DFT results

We ran r²SCAN on Fe2BeSi in Fm-3m, cubic (non-spin-polarized) and found that its formation enthalpy is -0.13 eV/atom.
We ran r²SCAN+rVV10 on matlockite-type BaIF in P4/nmm, tetragonal and found that its magnetic moment per atom is 0.00 Bohr magnetons per atom.
We ran rev-vdW-DF2 on CsSbO3 in R-3 and found that its mean atomic volume is 19.0 Å³/atom.
We ran r²SCAN+rVV10 on YbMgNi4 in F-43m, cubic and found that its mean atomic volume is 13.6 Å³/atom.